Relaxed structures from a DFT study of a Ga vacancy near the interface of Al2O3 on As-terminated In0.5Ga0.5As(001)

They can include metastable forms and reference structures, such as a clean host or a free molecule. Learned potentials proposed many of the starting structures, and made any amorphous part.

A periodic cell (Al58As56Ga23H4In24O81, charge +2, net moment 1 μB), relaxed in r2SCAN:
246
Lattice="11.849 0 0 0 11.7451 0 -0.5169 -0.4714 31.2563" pbc="T T T"
As 7.925 2.087 0.225
As 4.142 4.759 0.192
As 8.074 7.787 0.23
As 10.569 4.872 0.411
H 5.255 5.775 0.406
As 3.293 9.117 0.425
As 0.62 6.513 0.502
As 9.553 9.73 0.625
As 2.456 11.199 1.325
In 5.673 8.767 1.542
Ga 8.398 0.012 1.69
In 5.685 2.962 1.766
Ga 2.601 5.776 1.87
Ga 8.927 5.997 1.88
In 11.593 8.578 1.906
In 11.41 3.125 2.087
As 4.03 1.352 3.021
As 7.378 4.447 3.125
As 9.985 1.281 3.175
As 4.173 7.209 3.186
As 1.393 10.089 3.224
As 7.167 10.213 3.191
As 1.497 4.209 3.389
As 10.074 7.293 3.554
In 5.612 0.026 4.642
Ga 8.648 2.871 4.648
In 5.729 5.763 4.724
Ga 2.852 8.668 4.701
In 11.677 11.651 4.694
Ga 2.938 2.757 4.756
Ga 8.614 8.81 4.781
In 11.725 5.724 4.862
As 7.308 1.386 6.114
As 4.135 10.205 6.148
As 1.446 1.352 6.158
As 4.183 4.286 6.22
As 10.027 4.26 6.182
As 1.464 7.27 6.208
As 7.279 7.283 6.186
As 10.059 10.222 6.179
Ga 8.693 -0.052 7.619
In 11.677 2.809 7.643
Ga 8.668 5.791 7.63
In 5.763 2.815 7.695
Ga 2.796 5.764 7.656
In 11.648 8.709 7.667
In 5.708 8.752 7.682
Ga 2.761 11.611 7.658
As 4.144 1.327 9.119
As 10.065 1.359 9.093
As 1.412 4.308 9.09
As 7.335 4.33 9.123
As 4.135 7.225 9.106
As 10.039 7.23 9.107
As 1.407 10.166 9.13
As 7.349 10.22 9.094
Ga 8.725 2.85 10.546
In 5.762 -0.106 10.629
In 11.653 -0.102 10.59
Ga 2.78 2.831 10.553
In 11.623 5.732 10.577
In 5.702 5.769 10.612
Ga 2.764 8.653 10.579
Ga 8.69 8.737 10.581
As 1.391 1.411 12.012
As 7.37 1.434 12.035
As 1.363 7.197 12.026
As 7.308 7.256 12.029
As 4.186 10.074 12.011
As 10.078 4.23 12.069
As 4.125 4.262 12.074
As 10.077 10.182 12.064
Ga 2.794 -0.137 13.319
Ga 8.659 5.734 13.421
Ga 8.76 0.001 13.495
Ga 2.672 5.693 13.5
In -0.189 8.675 13.54
In -0.163 2.811 13.626
In 5.795 2.86 13.577
In 5.749 8.659 13.625
As 4.142 1.257 14.802
As 1.435 10.27 14.838
As 9.972 7.152 14.892
As 7.416 10.292 14.903
As 4.007 7.126 14.955
As 7.324 4.433 15.069
As 10.131 1.35 15.152
As 1.396 4.267 15.157
Ga 8.789 8.8 16.324
Ga 2.847 8.867 16.296
In 5.626 -0.192 16.385
Ga 2.784 2.534 16.414
Ga 8.706 2.935 16.468
In 11.53 5.793 16.499
In -0.093 -0.222 16.632
In 5.524 5.722 16.591
As 0.754 7.983 17.515
As 6.588 7.979 17.502
H 8.434 0.33 17.737
As 2.123 0.601 17.799
As 7.329 1.37 17.769
As 4.582 3.491 17.764
As 10.643 9.474 17.943
As 4.678 9.609 17.885
As 9.994 4.489 18.24
H 1.083 7.696 18.967
Al 3.005 3.95 19.409
O 9.599 -0.257 19.746
O 1.405 4.646 19.751
O 6.886 5.868 19.807
Al -0.18 3.744 19.875
Al 6.932 7.83 19.883
O -0.012 1.956 19.994
Al 8.639 5.677 19.952
Al 1.566 1.062 20.087
Al 7.472 1.734 20.191
O 6.934 9.603 20.183
O 4.5 0.365 20.322
O 8.777 7.455 20.379
Al 10.406 1.02 20.514
O 3.829 5.147 20.541
Al 8.319 10.655 20.511
O 9.141 2.299 20.568
Al 5.613 10.822 20.586
Al 4.505 1.98 20.745
O 2.733 2.516 20.697
O 6.108 2.789 20.731
O 7.115 0.159 20.948
Al 5.484 5.729 20.853
Al 2.144 5.831 21.017
O 5.469 7.5 21.051
O 1.146 -0.082 21.321
O 2.646 7.524 21.327
O 11.144 3.872 21.611
O 8.743 4.92 21.585
O 0.402 6.365 21.585
Al 9.845 8.226 21.624
O -0.299 8.892 21.764
Al 4.156 8.328 21.923
O 9.118 9.841 21.866
Al 9.354 3.3 22.045
O 4.724 10.05 22
O 10.525 0.657 22.298
Al 1.095 7.872 22.272
Al 0.638 10.397 22.348
O 6.239 5.118 22.403
O 4.398 2.641 22.527
Al 6.175 3.321 22.475
O 2.041 4.792 22.508
Al 2.68 3.172 22.614
Al 0.23 4.966 22.644
O 7.796 2.549 22.687
Al 7.94 5.862 22.885
O 1.971 9.415 22.947
O 9.272 7.148 22.968
Al 9.731 10.818 23.199
Al -0.376 1.765 23.329
O 1.214 2.508 23.279
O 4.133 7.711 23.631
Al 4.76 10.971 23.579
O 10.159 2.919 23.714
O 5.824 0.735 23.767
O 11.386 10.572 23.828
O 8.448 -0.007 23.983
Al 7.444 1.44 24.004
O 1.259 7.353 23.979
O 7.072 6.972 24.231
O 3.426 0.553 24.299
O 6.083 3.158 24.334
O 11.436 5.206 24.334
O 6.136 9.989 24.337
Al 4.602 1.95 24.447
O 8.333 4.817 24.354
Al 2.66 8.535 24.428
O 9.05 9.403 24.508
Al 8.778 7.686 24.599
O 3.182 3.2 24.705
Al 5.378 7.165 24.739
O 3.771 9.953 24.817
O 0.222 1.138 24.89
Al 9.972 4.261 24.881
Al 7.721 10.415 24.925
Al 6.658 4.676 25.059
Al 1.599 2.25 25.204
O 5.031 5.477 25.226
Al 0.707 6.304 25.243
Al -0.149 11.287 25.405
O 7.873 1.661 25.783
Al 3.532 4.611 25.766
Al 3.02 11.315 25.787
O 2.233 5.727 25.946
O 9.477 7.005 25.995
Al 5.371 9.8 25.956
O 1.312 10.533 26.059
O 2.473 8.22 26.181
O 4.923 1.966 26.283
O 0.926 3.373 26.325
O 5.371 8.052 26.288
O 10.313 0.105 26.417
O 9.851 3.463 26.449
Al 9.485 1.687 26.584
O 7.151 10.187 26.568
O 2.415 1.044 26.706
Al 6.551 2.365 26.722
O 6.81 4.135 26.721
O 0.201 7.224 26.687
O 4.503 11.046 26.851
Al 0.993 8.961 26.96
Al 10.291 7.789 27.328
O 3.587 3.922 27.437
O 11.092 9.437 27.354
Al 2.231 6.834 27.463
Al 3.621 2.127 27.574
Al 1.074 3.69 28.001
Al 5.211 7.616 28.024
Al 10.64 11.039 28.025
O 3.89 6.461 28.22
Al 7.755 9.986 28.216
Al 9.698 3.695 28.291
Al 6.794 4.87 28.316
O 8.589 8.428 28.259
O 9.347 1.933 28.357
O 6.885 1.995 28.381
O 6.624 6.616 28.435
Al 1.727 0.593 28.541
O 1.746 8.362 28.493
O 1.542 5.432 28.553
Al 4.78 11.173 28.61
O 0.155 0.02 28.698
O 11.331 4.106 28.743
O 9.03 11.128 28.708
O 2.005 2.349 28.753
O 8.484 4.913 28.768
O 10.362 6.763 28.817
O 4.651 9.138 28.757
O 4.488 1.303 28.922
Al 3.798 4.843 28.995
O 2.912 11.052 29.003
O 6.562 11.093 28.993
Al 8.467 6.836 29.118
Al 7.985 0.798 29.18
O 5.503 4.079 29.223
Al -0.108 5.763 29.361
Al 2.941 9.298 29.402
Al 5.719 2.317 29.713
H 9.506 9.451 30.461

A periodic cell (Al58As56Ga23H4In24O81, charge +2, net moment 1 μB), relaxed in r2SCAN:
246
Lattice="11.849 0 0 0 11.7451 0 -0.5169 -0.4714 31.2563" pbc="T T T"
As 4.005 4.814 0.138
As 8.079 7.743 0.241
As 8.28 1.939 0.268
As 4.364 10.588 0.311
As 10.539 4.831 0.403
H 5.19 5.727 0.414
As 0.562 6.499 0.475
As 9.585 9.671 0.6
In 5.771 2.844 1.329
As 2.683 -0.011 1.648
In 5.771 8.791 1.607
Ga 8.553 11.708 1.694
Ga 2.538 5.785 1.81
Ga 8.915 5.947 1.896
In 11.649 8.606 1.864
In 11.397 3.076 2.058
As 7.323 4.314 3.008
As 4.232 1.372 3.065
As 4.136 7.248 3.07
As 10.068 1.231 3.246
As 1.515 10.13 3.182
As 7.327 10.168 3.228
As 1.498 4.184 3.335
As 10.14 7.28 3.52
Ga 8.66 2.842 4.61
In 5.745 5.743 4.571
Ga 2.9 2.741 4.727
Ga 2.898 8.667 4.683
In 5.734 11.636 4.681
In 11.744 11.594 4.725
In 11.747 5.693 4.842
Ga 8.695 8.764 4.804
As 7.342 1.375 6.113
As 4.221 4.275 6.125
As 7.29 7.223 6.121
As 1.488 1.32 6.166
As 10.033 4.238 6.152
As 1.5 7.249 6.167
As 4.164 10.17 6.162
As 10.118 10.178 6.206
Ga 8.73 -0.079 7.613
In 11.685 2.791 7.619
Ga 2.827 5.731 7.607
Ga 8.678 5.765 7.602
In 5.78 2.818 7.659
In 5.752 8.689 7.66
In 11.703 8.669 7.678
Ga 2.811 11.603 7.675
As 4.184 1.33 9.112
As 10.09 1.338 9.085
As 1.436 4.288 9.054
As 7.353 4.313 9.106
As 4.157 7.185 9.081
As 10.056 7.2 9.086
As 1.447 10.147 9.127
As 7.372 10.187 9.069
Ga 2.798 2.821 10.54
Ga 8.742 2.831 10.533
In -0.17 -0.124 10.583
In 5.795 -0.128 10.612
In 5.722 5.745 10.606
In 11.645 5.707 10.557
Ga 2.798 8.626 10.568
Ga 8.715 8.715 10.566
As 1.409 1.401 12
As 7.39 1.416 12.025
As 1.381 7.178 12.008
As 7.327 7.241 12.016
As 4.211 10.059 11.996
As 4.139 4.245 12.066
As 10.096 4.213 12.054
As 10.094 10.165 12.052
Ga 2.813 -0.15 13.306
Ga 8.676 5.719 13.412
Ga 8.777 -0.013 13.49
Ga 2.685 5.677 13.492
In -0.172 8.657 13.526
In -0.152 2.797 13.62
In 5.808 2.841 13.57
In 5.77 8.646 13.617
As 4.151 1.248 14.797
As 1.445 10.261 14.82
As 4.02 7.115 14.939
As 9.984 7.142 14.882
As 7.428 10.283 14.898
As 7.332 4.424 15.058
As 10.139 1.342 15.15
As 1.401 4.258 15.15
Ga 8.798 8.788 16.318
Ga 2.859 8.86 16.276
In 5.633 -0.203 16.381
Ga 2.788 2.526 16.41
Ga 8.708 2.931 16.47
In 11.533 5.787 16.501
In -0.082 -0.231 16.624
In 5.532 5.718 16.587
As 0.765 7.979 17.505
As 6.595 7.976 17.503
H 8.43 0.331 17.743
As 2.125 0.597 17.797
As 7.324 1.37 17.769
As 4.569 3.501 17.767
As 10.651 9.467 17.933
As 4.673 9.599 17.87
As 9.982 4.504 18.248
H 1.099 7.697 18.956
Al 2.995 3.968 19.418
O 9.595 -0.241 19.743
O 1.393 4.664 19.76
O 6.871 5.889 19.821
Al -0.19 3.76 19.882
Al 6.919 7.847 19.894
O -0.022 1.973 19.989
Al 8.624 5.696 19.97
Al 1.555 1.075 20.082
Al 7.46 1.747 20.194
O 6.923 9.622 20.186
O 4.504 0.374 20.319
O 8.767 7.474 20.388
Al 10.395 1.04 20.513
Al 8.318 10.669 20.51
O 9.126 2.319 20.567
O 3.815 5.164 20.55
Al 5.615 10.841 20.621
Al 4.492 1.989 20.748
O 2.723 2.526 20.688
O 6.096 2.8 20.731
Al 5.467 5.751 20.867
O 7.118 0.174 20.961
Al 2.129 5.844 21.032
O 5.451 7.522 21.063
O 1.138 -0.073 21.313
O 2.634 7.534 21.352
O 11.132 3.886 21.617
O 8.724 4.94 21.605
O 0.391 6.383 21.607
Al 9.845 8.242 21.631
O -0.299 8.907 21.77
Al 4.139 8.343 21.949
O 9.118 9.859 21.865
Al 9.335 3.315 22.048
O 4.709 10.065 22.017
O 10.51 0.688 22.298
Al 1.087 7.886 22.3
Al 0.64 10.41 22.348
O 6.218 5.134 22.411
O 4.383 2.651 22.522
Al 6.158 3.337 22.474
O 2.022 4.799 22.52
Al 2.672 3.185 22.635
O 7.78 2.567 22.695
Al 0.21 4.982 22.657
Al 7.917 5.889 22.907
O 9.286 7.158 22.972
O 1.968 9.429 22.968
Al 9.719 10.845 23.2
Al 11.452 1.79 23.337
O 1.208 2.503 23.284
Al 4.736 10.983 23.599
O 10.138 2.948 23.716
O 4.117 7.718 23.658
O 5.803 0.742 23.766
O 11.383 10.603 23.818
O 8.433 0.026 23.983
Al 7.41 1.464 24.02
O 1.235 7.385 24.017
O 7.078 7.05 24.194
O 3.417 0.553 24.311
O 6.066 3.148 24.328
O 11.416 5.227 24.346
O 6.119 10.009 24.343
O 8.296 4.844 24.388
Al 4.59 1.952 24.462
Al 2.645 8.548 24.47
O 9.049 9.442 24.497
Al 8.784 7.724 24.588
O 3.176 3.218 24.701
Al 5.392 7.177 24.737
O 3.755 9.961 24.845
O 0.18 1.173 24.909
Al 9.95 4.283 24.889
Al 7.707 10.439 24.92
Al 6.643 4.622 25.105
Al 1.582 2.265 25.209
O 5.051 5.483 25.24
Al 0.685 6.318 25.268
Al -0.161 11.307 25.398
O 7.822 1.643 25.819
Al 3.524 4.633 25.766
Al 3.015 11.326 25.817
O 2.235 5.762 25.939
O 9.497 7.042 25.979
Al 5.368 9.813 25.97
O 1.285 10.558 26.088
O 2.457 8.261 26.245
O 4.909 1.973 26.302
O 0.902 3.417 26.3
O 5.367 8.06 26.288
O 10.278 0.088 26.397
O 9.82 3.459 26.439
Al 9.458 1.677 26.568
O 7.148 10.184 26.561
O 2.383 1.09 26.666
O 0.212 7.23 26.739
Al 6.527 2.318 26.821
O 6.786 4.089 26.764
O 4.516 11.07 26.863
Al 0.993 8.998 27.037
Al 10.276 7.801 27.345
O 3.562 3.935 27.43
O 11.088 9.438 27.409
Al 2.198 6.847 27.48
Al 3.594 2.141 27.58
Al 1.04 3.706 27.98
Al 5.181 7.61 28.012
Al 10.604 11.051 28.016
O 3.857 6.468 28.208
Al 7.728 9.98 28.212
O 9.305 1.922 28.329
Al 9.659 3.681 28.281
Al 6.751 4.848 28.349
O 8.555 8.416 28.256
O 6.592 6.601 28.434
Al 1.655 0.624 28.465
O 6.841 2.004 28.503
O 1.503 5.437 28.54
O 1.73 8.361 28.599
Al 4.743 11.184 28.648
O 0.079 0.096 28.692
O 1.968 2.365 28.726
O 11.293 4.103 28.726
O 9.007 11.106 28.696
O 8.451 4.901 28.777
O 10.322 6.754 28.816
O 4.608 9.12 28.75
O 2.794 11.043 28.814
O 4.438 1.295 28.927
Al 3.757 4.862 28.989
O 6.541 11.09 28.984
Al 8.428 6.821 29.103
Al 7.977 0.769 29.209
O 5.444 4.088 29.246
Al -0.144 5.757 29.337
Al 2.927 9.365 29.427
Al 5.622 2.32 29.805
H 9.503 9.409 30.429

A periodic cell (Al58As56Ga23H4In24O81, charge +1), relaxed in r2SCAN:
246
Lattice="11.849 0 0 0 11.7451 0 -0.5169 -0.4714 31.2563" pbc="T T T"
As 8.006 7.795 0.138
As 7.895 2.059 0.234
As 4.099 4.707 0.204
As 10.591 4.824 0.287
As 0.618 6.495 0.254
H 5.165 5.788 0.399
As 1.848 1.61 0.461
As 9.499 9.718 0.568
In 5.187 8.905 1.012
In 11.626 2.826 1.645
In 5.658 3.015 1.648
Ga 8.333 -0.025 1.682
Ga 8.951 6.009 1.718
In 11.643 8.589 1.7
As 2.942 11.643 1.733
Ga 2.457 5.729 1.781
As 3.973 7.365 2.927
As 6.919 10.12 2.932
As 9.926 1.369 3.044
As 7.335 4.511 3.03
As 1.335 10.258 3.117
As 4.117 1.488 3.232
As 1.284 4.224 3.295
As 10.066 7.371 3.399
Ga 8.612 2.922 4.521
In 5.611 5.922 4.474
In 11.521 -0.027 4.596
Ga 2.725 8.754 4.574
Ga 8.484 8.836 4.572
Ga 2.71 2.908 4.741
In 5.674 11.652 4.652
In 11.615 5.773 4.764
As 7.283 1.439 6.033
As 7.194 7.315 6.046
As 9.93 10.233 6.05
As 1.34 1.361 6.095
As 9.947 4.299 6.109
As 4.132 4.402 6.067
As 1.377 7.322 6.098
As 4.045 10.204 6.095
Ga 8.636 -0.024 7.539
Ga 8.577 5.823 7.53
In 11.557 8.758 7.55
Ga 2.693 -0.096 7.591
In 11.595 2.849 7.576
In 5.688 2.883 7.555
Ga 2.731 5.831 7.55
In 5.65 8.759 7.601
As 4.088 1.39 9.02
As 10.002 1.382 9.034
As 1.358 4.354 8.999
As 7.258 4.359 9.042
As 4.073 7.251 9.044
As 9.964 7.266 9.012
As 1.325 10.194 9.05
As 7.283 10.249 9.019
In 5.7 -0.058 10.542
In 11.599 -0.07 10.535
Ga 2.723 2.876 10.478
Ga 8.656 2.878 10.477
In 11.561 5.775 10.491
Ga 2.697 8.69 10.508
Ga 8.63 8.766 10.51
In 5.641 5.792 10.553
As 4.128 10.119 11.937
As 1.345 1.448 11.952
As 7.313 1.458 11.981
As 4.072 4.285 12.025
As 10.025 4.262 11.996
As 1.307 7.223 11.966
As 7.258 7.278 11.972
As 10.024 10.204 12.009
Ga 2.751 -0.097 13.274
Ga 8.708 0.021 13.449
Ga 8.614 5.756 13.375
In 5.746 2.884 13.539
Ga 2.622 5.72 13.453
In 11.61 8.7 13.494
In -0.212 2.849 13.568
In 5.698 8.698 13.555
As 4.101 1.283 14.779
As 1.397 10.294 14.79
As 3.972 7.156 14.901
As 9.93 7.166 14.858
As 7.368 10.308 14.865
As 7.288 4.453 15.036
As 10.094 1.374 15.105
As 1.35 4.289 15.118
Ga 8.738 8.81 16.292
Ga 2.82 8.896 16.254
In 5.589 -0.175 16.365
Ga 2.75 2.563 16.404
Ga 8.672 2.949 16.447
In 11.488 5.811 16.482
In -0.119 -0.196 16.596
In 5.486 5.759 16.555
As 0.721 8.01 17.476
As 6.56 7.991 17.52
H 8.413 0.333 17.705
As 4.533 3.553 17.746
As 2.093 0.617 17.781
As 7.311 1.375 17.759
As 10.604 9.498 17.897
As 4.644 9.621 17.863
As 9.997 4.499 18.261
H 1.048 7.73 18.931
Al 3.011 3.969 19.466
O 9.6 -0.244 19.756
O 1.408 4.672 19.805
O 6.879 5.895 19.848
Al -0.16 3.746 19.904
Al 6.915 7.832 19.922
O 0.015 1.955 20.015
Al 8.638 5.698 19.984
Al 1.594 1.05 20.105
Al 7.49 1.731 20.191
O 6.94 9.602 20.213
O 4.518 0.342 20.328
O 8.786 7.473 20.406
Al 10.417 1.033 20.518
O 9.158 2.322 20.545
Al 8.338 10.653 20.535
O 3.827 5.157 20.605
Al 5.628 10.813 20.64
O 2.767 2.503 20.678
O 6.122 2.783 20.717
Al 4.521 1.955 20.77
Al 5.483 5.738 20.911
O 7.132 0.159 20.957
Al 2.129 5.833 21.102
O 5.452 7.504 21.122
O 1.195 -0.137 21.312
O 2.621 7.508 21.475
O 11.165 3.863 21.639
O 8.749 4.937 21.613
O 0.389 6.37 21.705
Al 9.873 8.226 21.659
O -0.278 8.883 21.878
O 9.153 9.851 21.889
Al 9.364 3.312 22.039
Al 4.138 8.301 22.05
O 4.737 10.018 22.037
O 10.537 0.695 22.296
O 6.259 5.108 22.437
Al 0.699 10.383 22.396
O 4.446 2.619 22.517
Al 6.209 3.304 22.472
Al 1.076 7.831 22.488
O 2.017 4.752 22.558
O 7.827 2.533 22.665
Al 2.742 3.177 22.737
Al 0.215 4.954 22.718
Al 7.955 5.876 22.937
O 9.324 7.134 22.986
O 1.952 9.371 23.112
Al 9.787 10.825 23.225
O 1.27 2.404 23.311
Al 11.45 1.806 23.35
Al 4.815 10.94 23.599
O 10.135 2.961 23.705
O 5.928 0.702 23.751
O 4.106 7.689 23.758
O -0.393 10.695 23.859
O 8.506 -0.017 24.012
Al 7.513 1.442 24.017
O 3.565 0.457 24.144
O 7.136 7.04 24.244
O 1.191 7.315 24.226
O 6.146 3.107 24.328
Al 4.669 1.894 24.431
O 8.345 4.832 24.413
O -0.373 5.134 24.417
O 6.146 9.966 24.392
O 9.097 9.413 24.542
O 3.261 3.251 24.625
Al 8.877 7.689 24.618
Al 2.591 8.531 24.648
Al 5.432 7.152 24.778
Al 9.98 4.243 24.94
O 3.787 9.92 24.91
Al 7.739 10.408 24.946
O 0.032 1.343 25.016
Al 6.695 4.591 25.11
Al 1.577 2.346 25.212
O 5.133 5.451 25.267
Al -0.06 -0.338 25.436
Al 0.773 6.098 25.478
Al 3.052 -0.348 25.714
O 7.969 1.612 25.814
Al 3.608 4.585 25.803
O 9.725 6.989 25.932
O 2.474 5.868 25.997
Al 5.348 9.806 26.022
O 1.395 10.687 26.071
O 2.506 1.255 26.291
O 5.005 1.855 26.253
O 1.051 3.613 26.279
O 5.377 8.046 26.318
O 2.273 8.376 26.442
O 9.895 3.411 26.492
O 10.445 0.027 26.573
Al 9.587 1.629 26.638
O 7.158 10.22 26.6
Al 6.61 2.266 26.745
O 6.837 4.032 26.749
O 4.417 11.024 26.963
O 0.324 6.636 27.196
O 3.628 3.784 27.426
Al 10.36 7.704 27.386
O 11.251 9.25 27.425
Al 3.587 1.969 27.512
Al 1.245 9.49 27.51
Al 2.277 6.913 27.566
Al 1.186 3.553 28.011
Al 5.308 7.545 28.03
Al 10.77 10.855 28.093
O 8.619 8.386 28.19
Al 7.819 9.958 28.225
Al 6.808 4.775 28.34
O 3.956 6.45 28.275
O 6.951 1.946 28.41
O 9.445 1.872 28.421
Al 9.758 3.654 28.369
O 6.701 6.528 28.368
O 1.959 2.043 28.635
O -0.415 4.079 28.647
O 0.605 11.071 28.606
O 1.831 5.187 28.685
Al 4.856 11.139 28.703
O 8.494 4.824 28.779
O 1.978 8.386 28.842
O 4.875 9.073 28.809
O 9.147 11.062 28.759
O 4.511 1.254 28.898
O 10.29 6.696 28.858
Al 3.701 4.796 28.967
Al 0.012 5.808 28.969
O 6.662 11.087 29.027
Al 8.467 6.785 29.118
Al 8.054 0.75 29.22
O 5.484 4.039 29.239
Al 1.769 0.393 29.473
O 3.171 10.893 29.48
Al 5.726 2.287 29.683
Al 3.335 9.109 29.778
H 9.417 9.502 30.407

A periodic cell (Al58As56Ga23H4In24O81, charge -3), relaxed in r2SCAN:
246
Lattice="11.849 0 0 0 11.7451 0 -0.5169 -0.4714 31.2563" pbc="T T T"
As 4.152 4.542 0.101
As 8.011 2.1 0.229
As 0.935 0.546 0.269
As 8.068 7.664 0.282
As 10.61 4.677 0.439
H 5.345 5.418 0.431
As 0.655 6.345 0.551
As 3.308 9.238 0.628
As 9.518 9.661 0.695
In -0.028 2.635 1.649
In 5.725 8.711 1.597
Ga 8.439 0.032 1.718
As 2.748 11.391 1.7
In 5.53 2.324 1.815
In 11.616 8.489 1.813
Ga 2.691 5.538 1.852
Ga 8.944 5.811 1.899
As 7.286 4.248 2.988
As 10.04 1.327 3.135
As 4.18 7.092 3.155
As 1.322 10.034 3.228
As 6.974 10.397 3.231
As 1.632 3.866 3.32
As 10.087 7.229 3.519
In 5.159 0.431 4.541
Ga 8.627 2.83 4.544
In 5.764 5.611 4.632
Ga 2.838 8.604 4.633
In -0.058 5.51 4.696
Ga 8.53 8.804 4.7
In 11.593 11.616 4.661
Ga 3.099 2.456 4.852
As 7.249 1.332 6.02
As 10.021 4.189 6.096
As 1.435 7.151 6.096
As 7.248 7.214 6.11
As 4.113 10.187 6.056
As 1.383 1.242 6.197
As 4.181 4.228 6.22
As 10.003 10.155 6.151
Ga 8.614 -0.097 7.545
Ga 8.68 5.735 7.531
In 11.622 2.76 7.601
Ga 2.776 5.718 7.602
In 11.63 8.609 7.562
In 5.683 8.718 7.569
Ga 2.722 11.492 7.628
In 5.791 2.764 7.663
As 1.38 4.257 9.043
As 10.027 7.151 9.04
As 7.303 10.165 9.045
As 4.119 1.268 9.063
As 10.008 1.303 9.063
As 7.339 4.302 9.098
As 4.113 7.201 9.057
As 1.359 10.061 9.102
Ga 2.766 2.783 10.488
Ga 8.692 2.803 10.527
In 11.6 5.674 10.535
Ga 8.679 8.673 10.489
In 11.613 11.574 10.539
In 5.732 -0.145 10.577
In 5.671 5.726 10.563
Ga 2.735 8.594 10.558
As 1.365 1.364 11.959
As 7.337 1.378 12.02
As 4.085 4.216 12.039
As 1.336 7.133 12.018
As 7.273 7.232 11.983
As 4.154 10.044 11.991
As 10.044 10.087 12.004
As 10.051 4.189 12.06
Ga 2.768 -0.156 13.304
Ga 8.782 -0.064 13.428
Ga 8.601 5.705 13.388
In 5.772 2.841 13.541
Ga 2.656 5.645 13.494
In -0.209 8.637 13.506
In -0.192 2.737 13.602
In 5.723 8.629 13.6
As 4.127 1.24 14.806
As 1.411 10.239 14.822
As 9.936 7.12 14.869
As 7.394 10.272 14.876
As 7.283 4.41 15.037
As 3.972 7.111 14.96
As 10.094 1.266 15.105
As 1.356 4.221 15.156
Ga 8.758 8.779 16.299
Ga 2.844 8.876 16.302
In 5.648 -0.185 16.397
Ga 2.762 2.505 16.432
Ga 8.815 2.998 16.427
In 11.496 5.785 16.501
In -0.114 -0.238 16.594
In 5.527 5.724 16.56
As 0.723 7.994 17.506
As 6.577 7.982 17.545
H 8.433 0.38 17.722
As 7.341 1.436 17.73
As 2.088 0.581 17.818
As 4.542 3.515 17.793
As 10.601 9.469 17.921
As 4.678 9.622 17.912
As 10.002 4.611 18.362
H 1.025 7.674 18.959
Al 3.015 4.025 19.461
O 9.633 -0.165 19.771
O 1.428 4.744 19.797
Al -0.164 3.855 19.916
O 6.928 5.957 19.883
Al 6.942 7.903 19.933
O 0.008 2.056 19.997
Al 8.697 5.796 20.036
Al 1.573 1.133 20.098
Al 7.484 1.808 20.147
O 6.963 9.676 20.207
O 4.52 0.434 20.347
Al 10.415 1.139 20.519
O 8.776 7.577 20.459
Al 8.348 10.741 20.52
O 9.136 2.404 20.564
O 3.848 5.23 20.584
Al 5.63 10.888 20.595
Al 4.524 2.065 20.724
O 2.742 2.575 20.69
O 6.142 2.869 20.719
O 7.136 0.239 20.935
Al 5.508 5.806 20.903
Al 2.156 5.91 21.071
O 5.475 7.574 21.115
O 1.142 -0.035 21.312
O 2.653 7.593 21.42
O 0.41 6.452 21.633
O 11.179 3.901 21.668
O 8.773 5.029 21.669
Al 9.853 8.331 21.699
O -0.289 8.966 21.853
O 9.145 9.962 21.905
Al 4.167 8.388 22.02
O 4.755 10.104 22.02
Al 9.345 3.385 22.064
O 10.512 0.825 22.308
O 6.256 5.19 22.442
Al 1.098 7.929 22.391
Al 0.665 10.475 22.386
O 4.441 2.729 22.494
Al 6.2 3.385 22.475
O 2.022 4.838 22.536
O 7.815 2.623 22.7
Al 2.738 3.255 22.727
Al 0.217 5.055 22.669
Al 7.94 5.969 22.961
O 9.308 7.239 23.028
O 1.955 9.475 23.039
Al 9.755 10.96 23.222
Al 11.437 1.94 23.348
O 1.268 2.497 23.319
Al 4.816 11.046 23.582
O 10.11 3.063 23.734
O 4.119 7.778 23.727
O 5.906 0.81 23.77
O 11.42 10.782 23.83
O 8.486 0.096 24.04
O 3.55 0.577 24.135
Al 7.48 1.552 24.058
O 1.246 7.384 24.09
O 7.1 7.137 24.244
O 6.12 3.206 24.331
O -0.392 5.243 24.347
O 8.321 4.925 24.428
O 6.156 10.079 24.382
Al 4.652 2.004 24.46
O 3.247 3.342 24.632
Al 2.603 8.636 24.57
O 9.078 9.504 24.557
Al 8.822 7.786 24.659
Al 5.403 7.232 24.799
Al 9.969 4.366 24.95
O 3.791 10.029 24.855
O 0.013 1.439 25.005
Al 7.738 10.51 24.979
Al 6.687 4.666 25.136
Al 1.56 2.431 25.224
O 5.124 5.529 25.294
Al 0.818 6.186 25.323
Al -0.11 -0.236 25.407
Al 3.044 -0.247 25.69
O 7.901 1.711 25.85
Al 3.6 4.659 25.831
O 2.466 5.937 25.934
O 1.377 10.776 25.934
O 9.576 7.017 25.987
Al 5.344 9.9 26.002
O 2.482 1.341 26.313
O 4.958 2.025 26.289
O 0.989 3.698 26.263
O 5.336 8.146 26.323
O 2.267 8.473 26.326
O 10.345 0.1 26.489
O 9.873 3.512 26.489
Al 9.539 1.724 26.628
O 7.135 10.283 26.611
Al 6.567 2.366 26.834
O 6.849 4.126 26.771
O 0.294 6.799 26.89
O 4.429 11.142 26.905
Al 10.576 7.604 27.289
O 11.161 9.303 27.272
Al 1.154 9.581 27.334
O 3.479 3.895 27.475
Al 2.142 7 27.497
Al 3.517 2.074 27.578
Al 1.143 3.702 27.997
Al 10.654 10.877 27.998
Al 5.216 7.654 28.055
O 3.85 6.558 28.23
Al 7.731 10.041 28.277
O 9.417 1.961 28.393
Al 9.722 3.735 28.372
Al 6.794 4.903 28.353
O 6.62 6.639 28.395
O 8.482 8.488 28.365
O 0.499 11.18 28.376
O 6.917 2.051 28.486
O 1.863 2.153 28.661
O -0.459 4.125 28.715
O 1.67 5.388 28.675
O 1.78 8.486 28.659
O 9.078 11.147 28.721
Al 4.782 11.26 28.676
O 8.498 4.965 28.771
O 4.701 9.172 28.816
O 4.488 1.369 28.913
O 10.386 6.788 28.877
Al 3.665 4.936 29.011
O 6.565 11.163 29.028
Al 8.466 6.895 29.143
O 5.453 4.152 29.171
O 3.014 11.068 29.243
Al 8.04 0.844 29.265
Al 1.585 0.474 29.394
Al -0.06 5.748 29.404
Al 3.059 9.3 29.602
Al 5.666 2.421 29.792
H 9.415 9.434 30.523
